Task: estimate the CAM-B3LYP result for TaLaPb₂O₆ in R3̄.
Answer: minimum optical phonon frequency ω_min at the Γ point (imaginary modes negative) 17.71 cm^-1

Task: estimate the DFT (r2SCAN) result for IrAsO4 in I41md.
Answer: formation energy from the elements -1.00 eV atom⁻¹